Simulation summary

BaLa2Te3 [P-3m1, trigonal]
functional: r²SCAN+rVV10
colour CIELAB (L*): 44
colour CIELAB (a*): 10
colour CIELAB (b*): -6
colour CIELAB (C*): 11